Q: What does PBEsol give for BaMgSi (P4/nmm) (relaxed using the r2SCAN functional)?
A: The product ρλ of resistivity and mean free path (constant mean free path, along a) is 91.3 ×10⁻¹⁶ Ω m², the product ρλ of resistivity and mean free path (constant mean free path, along c) is 211 ×10⁻¹⁶ Ω m² and the product ρλ of resistivity and mean free path (constant mean free path, from the conductivity's mean over directions) is 113 ×10⁻¹⁶ Ω m².

Q: What does PBEsol on r2SCAN geometries give for an interstitial La atom in a-SiOₓ (x = 1.5) (averaged over the lowest-energy site in each cell) (remark: not checked against measurements; the glass is a bond-switching model)?
A: The transition level above valence band (+3/+1) is 0.08 eV and the transition level above valence band (+1/0) is 2.02 eV.

Q: What does r²SCAN give for an O atom (bonded to 4 Zn; to 1 In and 3 Zn without the defect; 3.52 Å from the defect) at an O vacancy (charge +2; the missing O was bonded to 2 In and 2 Zn; nearest metals In at 2.1 Å, Zn at 2.6 Å, Zn at 2.6 Å, In at 2.7 Å and Zn at 3.2 Å) in amorphous In-Zn-O with In:Zn = 1:3 (remark: such values missed their lab check; a learned potential made the glass; includes a lasting rearrangement of the glass)?
A: The quadrupole coupling C_Q of ¹⁷O is -2.49 MHz and the field-gradient asymmetry η is 0.28.

Q: What does RPBE give for a first-layer C_Si antisite with one dangling bond and three C nearest neighbors close to the SiO2 interface on the polar surfaces of 4H-SiC (model 4) (0.9 Å into the 4H-SiC from interface 1, the Si face, (0001), of 4H-SiC against SiO2, total charge 0, reaction: C-H + H′2 → C-H′ + HH′) (remark: one path at one site in one model; the same calculation in HSE06 missed its lab check)?
A: The forward barrier is 4.05 eV, the reverse barrier is 4.05 eV and the reaction energy (final less initial state) is 0.00 eV.

Task: estimate the ωB97M-V/SMD//B3LYP-D4 result for Si nitride Si-N bond cleavage by HF2⁻ (SiF3-NHSiH3 cluster, aqueous phase) (3 extra explicit H2O, [etchant] = 1 M, associative pathway) (remark: this method missed its lab check).
Answer: Gibbs energy of the product complex relative to the separated reactants (25 °C) -82.4 kJ/mol

Task: estimate the r²SCAN result for flat, uncovered (101) face of Hf2Si in the CuAl2 structure, ending in a layer of Hf atoms (termination whose next layer down is (Si) at a depth of 0.38 Å, minimal surface unit cell) (remark: not checked against measurements).
Answer: fraction of electrons reflected into another band 0.25

Task: estimate the r²SCAN result for interstitial H in non-crystalline In-Ga oxide of metal ratio In:Ga = 2:1 (-1 charge state, H–In bond length 1.75 Å, shortest H···O distance 2.52 Å) (remark: a learned potential made the glass; this method's wavenumbers just missed their lab check).
Answer: highest harmonic wavenumber of H 1685 cm-1 and Bader charge of H -0.40 e

Q: What does r2SCAN+rVV10 give for a 3-atom Ir cluster on bare AlN(10-10) (lowest heaped or upright form)?
A: The shortest Ir-Ir distance within the cluster is 2.37 Å, the shortest distance to a surface N atom is 2.07 Å, the net Bader charge on the cluster is -0.60 e, the net Hirshfeld spin moment on the cluster is 2.8 μB and the adhesion energy against the free cluster frozen in this shape (positive if bound) is 6.75 eV.

Task: estimate the r2SCAN+rVV10 result for P21/c ZrO2 with 6.25% of the cations replaced by Y, charge-balanced by O vacancies at 1.56% site concentration (+1% biaxial strain relative to the polar phase's (001) plane, lowest-energy orientation for this phase, one Zr30Y2O63 SQS cell).
Answer: mean Born effective charge of Y 3.93 e, mean Born effective charge of Zr 5.25 e and mean Born effective charge of O -2.63 e

Task: estimate the scalar-relativistic LDA result for the Sc + Fe system (two neutral atoms in free space) (lowest electronic state obtained, classical binary collision, repulsive part of the potential only, energy in the centre-of-mass frame) (remark: not checked against measurements).
Answer: momentum-transfer cross section (at 100 eV) 2.78 Å², momentum-transfer cross section (at 300 eV) 1.76 Å², momentum-transfer cross section (at 1000 eV) 0.980 Å² and momentum-transfer cross section (at 3000 eV) 0.484 Å²

Task: estimate the r²SCAN result for As-doped 3C-SiC (F-43m, 7.6×10²⁰ cm⁻³, 1.56% of Si sites substituted) (periodic neutral impurities, r2SCAN lattice of the undoped host) (remark: not checked against measurements).
Answer: change from spin-orbit coupling in the Fermi level's depth in the band (undoped host with as many electrons in rigid bands) 0.000 eV

Q: What does HSE06 ΔSCF on r2SCAN+rVV10 geometries give for a Si atom (in C4H12NSi; bonded to 2 C and N, and to Ge of the surface) of reacted SiMe2(NMe2)2 (split into C4H12NSi (on Ge and Si) and C2H6N (on Si)) on adsorbate-free (100) surface of Si0.5Ge0.5 with p(2×2)-ordered tilted dimers (adsorbed at a surface density of 0.82 × 10¹⁴ per cm²) (remark: not checked against measurements; one random arrangement of the alloy; other products may be lower)?
A: The core-level Si 2p3/2 binding-energy shift (relative to Si bonded to 2 N and 2 C in gaseous SiMe2(NMe2)2) is 0.12 eV.

Task: estimate the transition-state theory on rev-vdW-DF2//r2SCAN+rVV10 result for the reaction O-H* + O-MoOCl3* → (O)2MoOCl2* + HCl (later ligand exchange; following O-H* + MoOCl4 → O-MoOCl3* + HCl; the grafted Mo is bonded to one O and one OH of the surface) on amorphous SiO2 with 4.1 OH per nm² (1.45 nm² cell) (remark: r2SCAN+rVV10 missed its lab check on barriers; one patch of a glass that a learned potential made).
Answer: log10 of the rate constant of crossing the barrier in s⁻¹ (100 °C) -0.1, log10 of the rate constant of crossing the barrier in s⁻¹ (200 °C) 2.5, log10 of the rate constant of crossing the barrier in s⁻¹ (300 °C) 4.3 and log10 of the rate constant of crossing the barrier in s⁻¹ (400 °C) 5.5

Q: What does a mean-field microkinetic model on rev-vdW-DF2 (worse than guessing on published processes) give for thermal ALD of MoSi2 on Si-terminated tetragonal MoSi2(112) from MoCl5, then Si2Cl6, then H2 (doses: 10 Pa for 2 s then 100 Pa for 10 s then 100 Pa for 10 s, with 5 s purges) (remark: this model missed its lab check; some by-products' volatility is assumed; saturation is unsure, as dense layers rebuild the surface; etching; that may be false, as this functional puts deposition too far uphill; the amount may depend on the film's assumed reach)?
A: The net Mo growth per cycle (200 °C) is -2.6 atoms/nm², the net Si growth per cycle (200 °C) is -5.3 atoms/nm², the net Mo growth per cycle (300 °C) is -5.0 atoms/nm², the net Si growth per cycle (300 °C) is -10 atoms/nm², the net Mo growth per cycle (400 °C) is -5.0 atoms/nm² and the net Si growth per cycle (400 °C) is -10 atoms/nm².

Task: estimate the PBEsol result for a single Zn adatom on a monolayer of Zn adopting the in-plane lattice of Cu(111) (remark: not checked against measurements; the added element's arrangement is assumed).
Answer: hopping diffusion barrier in the easiest direction 0.024 eV

Q: What does r²SCAN give for an In atom (with a share of the trapped electrons; neighbours O at 2.13 and 2.19 Å; nearest metal Zn at 3.25 Å; 3.08 Å from the defect) at an O vacancy holding one H (charge -1; as H on metal; the missing O was bonded to 2 In and 1 Ga; nearest metals Ga at 1.9 Å, In at 2.0 Å, In at 3.1 Å, Zn at 3.1 Å and In at 3.8 Å) in a-InGaZnO4 at a low density of 4.75 g/cm³ (remark: not checked against measurements; a learned potential made the glass; it may ionize in a larger cell; metals trap two of the electrons, and in HSE06 such forms are almost never as stable as charge +1; without the cell's charged background, about 0.2 eV higher per unit of positive charge; with the core hole its sign may differ)?
A: The initial-state In 1s binding-energy shift (relative to its element's mean in the defect-free film) is -0.51 eV and the initial-state In 1s binding-energy shift (relative to the same atom without the defect) is -0.36 eV.

Q: What does DD-PBE0 on HSE06 geometries give for Ir at a substitutional site in silicon (charge 0, spin 1/2, about C3v symmetry, nucleus: Si with 4 Si at 2.35 to 2.36 Å, 6.01 Å from the atom with the most spin, mean of 3 alike)?
A: The net spin on the atom (in its Voronoi cell) is 0.018 electrons.

Q: What does r²SCAN give for an O atom (bonded to 1 In and 3 Zn; 3.67 Å from the defect) at an O vacancy (charge +2; the missing O was bonded to 3 In and 2 Zn; nearest metals Zn at 2.2 Å, In at 2.4 Å, In at 2.4 Å, Zn at 2.4 Å and In at 2.6 Å) in amorphous In-Zn-O with In:Zn = 1:2 (remark: such values missed their lab check; a learned potential made the glass)?
A: The quadrupole coupling C_Q of ¹⁷O is 2.18 MHz and the field-gradient asymmetry η is 0.88.

Q: What does RPBE on r2SCAN geometries give for Cu diffusion via vacancies in dimolybdenum carbide (Pbcn) (substituting for Mo, with an Mo vacancy partner, cell setting a < c < b) (remark: not checked against measurements; activation energies built on it missed their lab check)?
A: The migration barrier (along [001]) is 2.77 eV, the upper bound on the migration barrier (within the (010) plane) is 2.78 eV, the upper bound on the migration barrier (in all three dimensions) is 2.93 eV and the top of the highest hop in which the guest moves (above the lowest guest-vacancy pair) is 0.96 eV.

Q: What does PBE0-D3(BJ)//ωB97X-D3(BJ) give for the gas-phase dissociative ionization e⁻ + SiH3(iPr-amd) → SiH3⁺ + iPr-amd + 2 e⁻ (iPr-amd: N,N'-diisopropylacetamidinato) (remark: not checked against measurements)?
A: The thermochemical threshold energy at 0 K is 11.94 eV.

Q: What does PBE0-D3(BJ)//ωB97X-D3(BJ) give for gaseous AlBr3 (name: aluminium tribromide) (remark: not checked against measurements)?
A: The vertical electron affinity is 0.39 eV, the adiabatic electron affinity is 1.63 eV and the anion vertical detachment energy is 2.75 eV.

Task: estimate the optB88-vdW//rev-vdW-DF2 result for the reaction 5 IrSi(s) + Ir(acac)3(g) → 2 Ir3Si(s) + 3 SiO2(s) + 39/4 C(s) + 21/4 CH4(g) (acac: acetylacetonate) (remark: this method missed its lab check, putting depositions too far uphill).
Answer: electronic reaction energy -16.14 eV, reaction free energy with each gas at 1 bar (200 °C) -18.26 eV, reaction free energy with each gas at 1 bar (300 °C) -18.63 eV and reaction free energy with each gas at 1 bar (400 °C) -18.98 eV

Task: estimate the harmonic transition-state theory on optB88-vdW//rev-vdW-DF2 result for the dissociation of adsorbed HI into adsorbed H and I on Al/Sc-terminated Al3Sc(111) (remark: the same calculation in rev-vdW-DF2 missed its lab check on barriers; the saddle is mainly another motion than the bond's breaking).
Answer: log10 of the forward rate constant in s⁻¹ (200 °C) 12.0, log10 of the forward rate constant in s⁻¹ (300 °C) 12.2, log10 of the forward rate constant in s⁻¹ (400 °C) 12.4, log10 of the backward rate constant in s⁻¹ (300 °C, per site at unit coverages) -3.2 and log10 of the reaction probability per collision from the gas (300 °C) 0.0

Q: What does transition-state theory on RPBE with r2SCAN+rVV10's prefactor give for an isolated Zn adatom on Zn(0001) (remark: the same calculation in r2SCAN+rVV10 missed its lab check on barriers; only a scale, as the barrier is under 3 kT)?
A: The rate per path of hopping in the easiest direction (25 °C) is 3.1e+11 s⁻¹, the rate per path of hopping in the easiest direction (100 °C) is 3.6e+11 s⁻¹, the rate per path of hopping in the easiest direction (250 °C) is 4.2e+11 s⁻¹ and the rate per path of hopping in the easiest direction (400 °C) is 4.6e+11 s⁻¹.

Task: estimate the r2SCAN + T-matrix and Boltzmann transport result for a Cr dopant on a Ga site in gallium(III) nitride (q = +1, S = 2/2, without phonon–carrier scattering, orientational average) (remark: this method missed its lab check on dopants that give free carriers; the defect's scattering is probably a little low; leaves out scattering by the defect's spin or reorientation; the change in the bonds probably reaches beyond the atoms calculated).
Answer: threshold defect concentration (lowering the lattice thermal conductivity at 300 K by 10%) 3.3e+19 cm⁻³ and threshold defect concentration (lowering the lattice thermal conductivity at 300 K by 50%) 6.8e+20 cm⁻³

Task: estimate the r²SCAN result for MnP-type NiSi with B substituted on Si sites at the (101) twin boundary (1.01 nm² per solute atom) (remark: not checked against measurements).
Answer: segregation energy from a substitutional site in bulk NiSi (negative if bound) (most stable site) -0.17 eV

Task: estimate the r²SCAN result for a P dopant on a Hf site in m-hafnium dioxide (q = -1).
Answer: Bader charge of O (one atom 1.6 Å from the defect's centre) -1.46 e, Bader charge of O (mean over 2 atoms 1.7 Å from the defect's centre) -1.44 e, Bader charge of O (one atom 2.7 Å from the defect's centre) -1.30 e, Bader charge of O (mean over 3 atoms 2.8 Å from the defect's centre) -1.29 e, Bader charge of Hf (one atom 3.0 Å from the defect's centre) 2.63 e and Bader charge of O (one atom 3.3 Å from the defect's centre) -1.35 e

Task: estimate the ωB97M-V//ωB97X-D3(BJ) result for the gas-phase formation of Co(NH2NH)(CO)3 and CH3CHCH2 from Co(CH2CHCH2)(CO)3 and N2H4 by protonolysis.
Answer: Eckart tunneling factor at the highest transition state (100 °C) 4.1, Eckart tunneling factor at the highest transition state (200 °C) 2.3, Eckart tunneling factor at the highest transition state (300 °C) 1.7 and Eckart tunneling factor at the highest transition state (400 °C) 1.5

Task: estimate the ωB97M-V//ωB97X-D3(BJ) result for the gas-phase ion-pair formation e⁻ + SiMe2(NCO) → SiMe(NCO)⁺ + CH3⁻ + e⁻ (remark: not checked against measurements).
Answer: thermochemical threshold energy at 0 K 10.54 eV

Q: What does r2SCAN+rVV10 give for acetone adsorbed on a free monolayer of MoS2 (not dissociated, surface concentration 0.72E14 cm-2) (remark: not checked against measurements)?
A: The adsorption energy (negative if bound) is -0.35 eV.

Task: estimate the LDA result for P21/c HfO2 with 6.25% of the cations replaced by Y, charge-balanced by O vacancies at 1.56% site concentration (+1% biaxial strain relative to the polar phase's (001) plane, lowest-energy orientation for this phase, one Hf30Y2O63 SQS cell) (remark: not checked against measurements).
Answer: mean static permittivity (at fixed strain) 17.8, static permittivity normal to the film (at fixed strain, with its long axis along the film's normal and its twofold axis in the film's plane) 14.8, mean optical permittivity 4.93, lowest principal static permittivity (at fixed strain) 14.6, middle principal static permittivity (at fixed strain) 19.1 and highest principal static permittivity (at fixed strain) 19.7

Q: What does HSE06-D3(BJ)//r2SCAN+rVV10 give for MoO2Cl2 adsorbed on a full inhibitor layer of butylphosphonic acid (bound by BuPO3H2 + OH* → PC4H10O3* + H2O; 5.4 per nm²) on amorphous Al2O3 surface with an OH density of 7.2 nm⁻² (lateral cell area: 1.11 nm²) (remark: not checked against measurements; one patch of a glass that a learned potential made; the reference layer relaxed to a lower form; the slab has a lower form)?
A: The molecular adsorption energy (negative if bound) is -0.46 eV.